r²SCAN gives TiGeO4 in I-4m2 a powder d_eff of 7.88 pm/V, a d_max for E(2ω) ∥ E(ω) of 10.8 pm/V and a Miller's rule coefficient Δ of 0.137 pm/V. r2SCAN + SOC predicts that RuPSe in P2_1/c (remark: The undoped crystal's own electrons and holes change the coefficient by 10 μV/K or more up to 10¹⁹ per cm³ at 600 K and up to 10²⁰ at 900 K, and the second set's often at heavier doping and lower temperature too. Those values hang on the gap, and on giving electrons and holes the same relaxation time. r2SCAN usually makes a gap too narrow. HSE06 gives these bands a gap of 0.81 eV) has an undoped electrical conductivity over relaxation time at room temperature of 0.0035 ×10¹⁸ per Ω m s, an undoped electrical conductivity over relaxation time at 600 K of 0.23 ×10¹⁸ per Ω m s and an undoped electrical conductivity over relaxation time at 900 K of 1.2 ×10¹⁸ per Ω m s. r2SCAN+U+rVV10 predicts that Sr2CrO3Br in P4/nmm (at 300 K) has a median mean free path (MFP) of heat-conducting phonons of 31 nm, a thermal-conductivity-weighted median phonon group velocity of 2.7 km s⁻¹ and a median relaxation time of heat-carrying phonons of 11 ps. r2SCAN + SOC gives electrons in TlC4O2F2 in P-1 a thermoelectric power (TEP) at room temperature with doping of 1e+18 per cubic centimetre of -521 μV/K, a thermoelectric power (TEP) at room temperature with doping of 1e+19 per cubic centimetre of -324 μV/K, a thermoelectric power (TEP) at room temperature with doping of 1e+20 per cubic centimetre of -144 μV/K and a thermoelectric power (TEP) at room temperature with doping of 1e+21 per cubic centimetre of -28 μV/K. r2SCAN+rVV10 gives GaSCl in Pmn2_1 (at 300 K) a phonon thermal conductivity of 3.3 W m⁻¹ K⁻¹, an isotopically pure κ_ph of 3.4 W m⁻¹ K⁻¹, a lattice thermal conductivity κ_L for 100 nm grains of 2.7 W m⁻¹ K⁻¹, a thermal diffusivity due to phonons of 2.1 mm²/s, a constant-volume volumetric heat capacity ρc_v of 1.59 MJ/(m³ K) and an anharmonic phonon linewidth as a percentage of phonon frequency (weighted by heat capacity) of 1.5. r²SCAN gives K2Pd(CN)4 in P2_1/c an electronic part of the relative permittivity (ε_el) of 2.39, an ε_ion of 2.11, a n of 1.55, an optical birefringence of 0.216, a reflectivity below the band gap of 0.046 and an electronic polarizability volume of 16.9 Å³ per formula unit. r2SCAN+rVV10 gives ScAlTe3 in Ama2 an enthalpy of formation of -1.0 eV atom⁻¹. r²SCAN predicts that BaGa2H2 in P-3m1 has a centroid of the Ba-projected phonon DOS of 87 cm-1, a centroid of the Ga-projected phonon DOS of 147 cm-1 and a centroid of the H-projected phonon DOS of 1000 cm-1.